Computed values

Zn₂AsCl (211) surface in I4̄2d, No. 122 by r²SCAN+rVV10 => surface energy 0.52 J/m²